Simulation summary

ZnLiKO$_{2}$ in P3m1, trigonal
functional: RPA@r2SCAN
E$_{f}$: -1.73 eV atom⁻¹

In$_{2}$HgCu$_{2}$SeS$_{4}$ in Cm, monoclinic
functional: DFT-LDA
remark: doubtful: it includes the strain energy of another functional's geometry
E$_{f}$: -0.48 eV atom⁻¹

CuAuPd$_{4}$ in P4/mmm, tetragonal
functional: PET-MAD-S 1.6 (machine-learned potential)
E$_{f}$: -0.06 eV atom⁻¹

GaNiMgSr in R3m, rhombohedral
functional: DFT-LDA
E$_{f}$: -0.24 eV atom⁻¹

HfIr4Al3 in P4/mmm
functional: r2SCAN meta-GGA
E$_{f}$: -1.03 eV atom⁻¹

LuCaSe$_{2}$ in R$\bar{3}$m, rhombohedral
functional: r2SCAN+SOC
E$_{f}$: -2.04 eV atom⁻¹

ZnCa$_{2}$SrBa in P4/mmm, tetragonal
functional: GGA-PBEsol
E$_{f}$: -0.01 eV atom⁻¹

ZrV3CN3 in Amm2
functional: PET-OMAD-S (machine-learned potential)
E$_{f}$: -1.15 eV atom⁻¹

Sr2AgAuPSb in Cm
functional: HSE06 hybrid DFT
E$_{f}$: -0.87 eV atom⁻¹

SnHfTi$_{2}$ in Cmcm, orthorhombic
functional: optB88-vdW
E$_{f}$: -0.29 eV atom⁻¹

Ba3V2O8 in R-3m
functional: r2SCAN meta-GGA
E$_{f}$: -3.15 eV atom⁻¹

WTiGeSi$_{3}$ in C2, monoclinic
functional: PET-OMat-S (machine-learned potential)
E$_{f}$: -0.36 eV atom⁻¹

ordered Sr$_{0.5}$Ca$_{0.5}$SnO$_{3}$ in Amm2, orthorhombic
functional: PBEsol+D3(BJ)
E$_{f}$: -2.44 eV atom⁻¹

FeMgO$_{4}$ in Pnc2, orthorhombic
functional: r2SCAN meta-GGA
E$_{f}$: -1.49 eV atom⁻¹

InGe$_{2}$SbSe$_{5}$ in P3m1, trigonal
functional: SevenNet-l3i5 (machine-learned potential)
remark: doubtful: it includes the strain energy of another functional's geometry
E$_{f}$: -0.29 eV atom⁻¹

B20 FeSi
functional: RPA@r2SCAN
E$_{f}$: -0.36 eV atom⁻¹
measured: formation enthalpy -19.2 kcal/mol (FeSi type)

HfN$_{2}$O$_{6}$F$_{2}$ in P$\bar{3}$m1, trigonal
functional: rVV10
E$_{f}$: -0.99 eV atom⁻¹

ordered Mg$_{2}$Si$_{0.5}$Ge$_{0.5}$O$_{4}$ in F$\bar{4}$3m, cubic
functional: DFT-LDA
remark: doubtful: it includes the strain energy of another functional's geometry
E$_{f}$: -2.95 eV atom⁻¹

ordered HgS$_{0.75}$Se$_{0.25}$ in P3m1, trigonal
functional: GGA-PBEsol
E$_{f}$: -0.17 eV atom⁻¹

Ni7Hg in Fm-3m
functional: GGA-PBEsol
E$_{f}$: 0.14 eV atom⁻¹

ZrAsSe in Immm, orthorhombic
functional: optB88-vdW
E$_{f}$: -1.16 eV atom⁻¹

ordered Si$_{0.1}$Ge$_{0.9}$ in I$\bar{4}$m2, tetragonal
functional: optPBE-vdW
E$_{f}$: 0.01 eV atom⁻¹

CGe$_{7}$ in P3m1, trigonal
functional: PET-MAD-S 1.6 (machine-learned potential)
E$_{f}$: 0.33 eV atom⁻¹

GaAgYCa in F$\bar{4}$3m, cubic
functional: DFT-LDA
remark: doubtful: it includes the strain energy of another functional's geometry
E$_{f}$: -0.44 eV atom⁻¹

MoTa2W3 in P4/mmm
functional: r2SCAN meta-GGA
E$_{f}$: -0.10 eV atom⁻¹

MoTaN in P4/nmm, tetragonal
functional: DFT-LDA
E$_{f}$: -1.06 eV atom⁻¹

Sn$_{2}$AgIn$_{2}$ in P3m1, trigonal
functional: PET-OMat-S (machine-learned potential)
remark: doubtful: it relaxed to a cell whose proportions differ from the given one's by over 8%
E$_{f}$: 0.04 eV atom⁻¹

ZnCuNiZr in F$\bar{4}$3m, cubic
functional: r2SCAN meta-GGA
E$_{f}$: -0.30 eV atom⁻¹

Hg$_{6}$CdTe$_{7}$ in R3m, rhombohedral
functional: PET-MAD-S 1.6 (machine-learned potential)
E$_{f}$: -0.26 eV atom⁻¹

Rb$_{4}$HIBr$_{2}$ in P2/m, monoclinic
functional: HSE06 hybrid DFT
E$_{f}$: -1.40 eV atom⁻¹

AlSc$_{6}$N$_{7}$ in Immm, orthorhombic
functional: PET-OMAD-S (machine-learned potential)
E$_{f}$: -1.95 eV atom⁻¹

Sc$_{2}$ZnO in R3m, rhombohedral
functional: r2SCAN meta-GGA
E$_{f}$: -1.63 eV atom⁻¹